Formula & Space group & Case & Theory & Remark & Result \\
\hline
α-quartz SiO2 & P3221 & As on Si's site next to N on O's site & DFT (r2SCAN) & the host may rearrange around As_Si–N_O(-2) & pair binding energy for As(Si)^- + N(O)^- -> (As(Si)-N(O))^2- (energy released on pairing) -0.46 eV \\
wurtzite GaN & P63mc & Ca on Ga's site next to Ge on Ga's site & hybrid DFT (HSE06) & - & pair binding energy for Ca(Ga)^0 + Ge(Ga)^+ -> (Ca(Ga)-Ge(Ga))^+ (energy released on pairing) 0.23 eV; pair binding energy for Ca(Ga)^- + Ge(Ga)^+ -> (Ca(Ga)-Ge(Ga))^0 (energy released on pairing) 0.55 eV \\
m-O2Zr & - & Ta–O complex (Ta(Zr)–O(i)) & PBE0 & Ta_Zr–O_i(-2) is lower with its parts further apart & pair binding energy for Ta(Zr)^0 + O(i)^2- -> (Ta(Zr)-O(i))^2- (energy released on pairing) 0.07 eV \\
C & Fd-3m & As on C's site next to B on C's site & DFT (r2SCAN) & - & pair binding energy for As(C)^+ + B(C)^- -> (As(C)-B(C))^0 (energy released on pairing) 0.94 eV \\
zircon-type O4SiZr & - & Al–La complex (Al(Si)–La(Zr)) & PBE0 & - & pair binding energy for Al(Si)^0 + La(Zr)^- -> (Al(Si)-La(Zr))^- (energy released on pairing) 0.04 eV; pair binding energy for Al(Si)^- + La(Zr)^- -> (Al(Si)-La(Zr))^2- (energy released on pairing) -0.43 eV \\
orthorhombic HfO2 & Pca2_1 & Y–Y complex (Y(Hf)–Y(Hf)) & PBE0 & the host may rearrange around Y_Hf–Y_Hf(+2); the host may rearrange around Y_Hf(+1) & pair binding energy for Y(Hf)^+ + Y(Hf)^+ -> (Y(Hf)-Y(Hf))^2+ (energy released on pairing) 0.36 eV \\
zinc-blende SiGe & F-43m & B on Ge's site next to B on Ge's site, an ordered alloy & DFT (r2SCAN) & - & pair binding energy for B(Ge)^- + B(Ge)^- -> (B(Ge)-B(Ge))^2- (energy released on pairing) -0.43 eV \\
cubic MgO & Fm-3m & B–H complex (B(Mg)–H(i)) & PBE0 & - & pair binding energy for B(Mg)^+ + H(i)^+ -> (B(Mg)-H(i))^2+ (energy released on pairing) 1.16 eV; pair binding energy for B(Mg)^+ + H(i)^- -> (B(Mg)-H(i))^0 (energy released on pairing) 4.22 eV \\
BN & F-43m & vacancy of N next to interstitial H & hybrid DFT (HSE06) & v_N–H_i(-1) can rearrange into a lower defect; v_N–H_i can rearrange into a lower defect; v_N can rearrange into a lower defect & pair binding energy for V(N)^0 + H(i)^- -> (V(N)-H(i))^- (energy released on pairing) 4.13 eV \\
4H-CSi & P6_3mc & Cl–P complex (Cl(C)–P(C)) & hybrid DFT (HSE06) & Cl_C–P_C(+4) may not be converged & pair binding energy for Cl(C)^3+ + P(C)^+ -> (Cl(C)-P(C))^4+ (energy released on pairing) -1.31 eV \\
hafnon (HfO4Si) & - & F–La complex (F(O)–La(Hf)) & DFT (r2SCAN) & the host may rearrange around F_O–La_Hf(-2); the host may rearrange around F_O(-1) & pair binding energy for F(O)^- + La(Hf)^- -> (F(O)-La(Hf))^2- (energy released on pairing) -0.01 eV \\
CuAu-type In0.5Ga0.5As & - & Si–H complex (Si(Ga)–H(i)), compositionally ordered alloy & hybrid DFT (HSE06) & Si_Ga–H_i(+2) can rearrange into a lower defect & pair binding energy for Si(Ga)^+ + H(i)^+ -> (Si(Ga)-H(i))^2+ (energy released on pairing) -0.20 eV \\